DFT results

formula; symmetry; system; functional; remark; result
ordered Ga0.5Al1.5O3; R3, #146; Al-site Sn (site 2 of 3), doped with 16.7% tin; r2SCAN0; doubtful; net spin moment of the cell 0.979 μB
TiCoSi; P-62m, #189; Co-site Ru, doped with 16.7% ruthenium; GGA-PBE; doubtful; net spin moment of the cell 0.318 μB
SnSi3; P3m1; neutral Sn vacancy, 36-atom cell; DFT-LDA; doubtful; "net spin moment of the cell 0.393 μB; largest spin moment on one atom 0.150 μB"
Cs2CuF6; Fm-3m, #225; F-site O, doped with 16.7% oxygen; r2SCAN meta-GGA; -; "net spin moment of the cell 0.788 μB; largest spin moment on one atom 0.448 μB"
GeSi2N4; I-42d, #122; Ge-site vanadium, sublattice concentration 1/4; GGA-PBE; -; "net spin moment of the cell 1 μB; largest spin moment on one atom 0.934 μB"
marcasite RuP2; -; Ru-site Mn, sublattice concentration 1/8; GGA-PBEsol; -; "net spin moment of the cell 0.999 μB; largest spin moment on one atom 1.055 μB"
ZrTiSi2O8; Pm, #6; O-site N (site 5 of 6), doped with 12.5% nitrogen; r2SCAN meta-GGA; -; "net spin moment of the cell 1 μB; largest spin moment on one atom 0.578 μB"
K2SnBr6; P21/c; Se substituting for Br (site 3 of 3), 8.33% Se; DFT-LDA; -; "net spin moment of the cell 1 μB; largest spin moment on one atom 0.325 μB"
Bi2FeAlO6; R3, #146; neutral Fe-site vacancy, 40 atoms per supercell; GGA-PBE; not the ground state; "net spin moment of the cell 12 μB; largest spin moment on one atom 3.085 μB"
YN; P63/mmc, #194; N-site Si, sublattice concentration 1/24; DFT-LDA; doubtful: the moment doesn't fit the electron count, so bands are partly filled on this k-mesh; "net spin moment of the cell 0.749 μB; largest spin moment on one atom 0.153 μB"
ZnPS3; C2/m, #12; neutral Zn on the P site, 30 atoms per supercell; revPBE+D3(BJ); -; "net spin moment of the cell 0.958 μB; largest spin moment on one atom 0.186 μB"
Sn2GeSiO8; I-4, #82; neutral Sn-site vacancy (8-fold site), 24 atoms per supercell; GGA-PBEsol; -; "net spin moment of the cell 4 μB; largest spin moment on one atom 0.449 μB"
LiBiSn2O6; R3, #146; Bi-site Zn, sublattice concentration 1/4; mBJ; -; "net spin moment of the cell 1 μB; largest spin moment on one atom 0.070 μB"
Ge3N4; I-43d, #220; neutral N-site vacancy, 28 atoms per supercell; GGA-PBE; -; "net spin moment of the cell 0.925 μB; largest spin moment on one atom 0.105 μB"
Bi2Sb2S3Te3; -; Pb substituting for Sb (6-fold site) in a sheet, 1 in 4; HSE03; doubtful; net spin moment of the cell 1 μB
InAl4P3As2; R3m, #160; neutral Al-site vacancy (site 1 of 4), 40 atoms per supercell; AM05; doubtful: the moment doesn't fit the electron count, so bands are partly filled on this k-mesh; "net spin moment of the cell 1.221 μB; largest spin moment on one atom 0.243 μB"
MoSeTe; P3m1, #156; Mo-site Nb (site 2 of 4), doped with 8.33% niobium; GGA-PBE; doubtful; "net spin moment of the cell 0.000 μB; largest spin moment on one atom 0.000 μB"
WMoS2Se2; P3m1, #156; Se-site P (site 1 of 4), sublattice concentration 1/12; PBE+D3(BJ); doubtful; "net spin moment of the cell 0.212 μB; largest spin moment on one atom 0.040 μB"
ordered In0.75Al0.25N; P3m1, #156; neutral N-site vacancy (site 3 of 4), 32 atoms per supercell; GGA-PBEsol; doubtful; "net spin moment of the cell 0.499 μB; largest spin moment on one atom 0.020 μB"
ZrO2; Ccce, #68; O-site F, doped with 12.5% fluorine and biaxially strained by +1.5% in the (110) plane; GGA-PBE; -; "net spin moment of the cell 0.990 μB; largest spin moment on one atom 0.173 μB"
zinc-blende BeSe; F-43m; As substituting for Se, 1 in 27; TPSS; doubtful; "net spin moment of the cell 0.250 μB; largest spin moment on one atom 0.054 μB"
MgZn3O4; Amm2; Cu substituting for Zn (site 1 of 2), 1 in 12; GGA-PBE; -; "net spin moment of the cell 0.999 μB; largest spin moment on one atom 0.567 μB"
Ba2ZrTiO6; P4mm, #99; neutral O-site vacancy (next to 2 Zr), 40 atoms per supercell; DFT-LDA; doubtful: the moment doesn't fit the electron count, so bands are partly filled on this k-mesh; "net spin moment of the cell 0.680 μB; largest spin moment on one atom 0.035 μB"
C; R-3m, #166; neutral lattice vacancy (site 2 of 2), 36 atoms per supercell; r2SCAN meta-GGA; doubtful; net spin moment of the cell 2 μB
YLuO3; P-3m1; Sr substituting for Lu, 1 in 6; GGA-PBEsol; doubtful; "net spin moment of the cell 0.184 μB; largest spin moment on one atom 0.020 μB"
W2SSeTe2; P3m1, #156; S-site P, sublattice concentration 1/4; HSE06 hybrid DFT; doubtful; "net spin moment of the cell 0.500 μB; largest spin moment on one atom 0.103 μB"
KHgAs; P63/mmc, #194; Hg-site Ga, sublattice concentration 1/8; RPBE; doubtful; "net spin moment of the cell 0.451 μB; largest spin moment on one atom 0.052 μB"
WMoS3Te; P3m1, #156; neutral S-site vacancy (site 1 of 3), 24 atoms per supercell; GGA-PBE; -; "net spin moment of the cell 0.000 μB; largest spin moment on one atom 0.000 μB"
B1 PbTe; -; neutral Pb-site vacancy, 32 atoms per supercell; GGA-PBEsol; doubtful; "net spin moment of the cell 0.485 μB; largest spin moment on one atom 0.037 μB"
Ge2SiN4; I-42d, #122; Ge-site In, doped with 25% indium; PBE+D3(BJ); -; "net spin moment of the cell 0.999 μB; largest spin moment on one atom 0.076 μB"
ordered In0.8Al0.2As; Cm, #8; neutral As-site vacancy (site 1 of 5), 30 atoms per supercell; GGA-PBE; doubtful: the moment doesn't fit the electron count, so bands are partly filled on this k-mesh; "net spin moment of the cell 0.553 μB; largest spin moment on one atom 0.034 μB"
GaBAs2; P-4m2, #115; B-site Te, sublattice concentration 1/8; DFT-LDA; doubtful: the moment doesn't fit the electron count, so bands are partly filled on this k-mesh; "net spin moment of the cell 0.512 μB; largest spin moment on one atom 0.165 μB"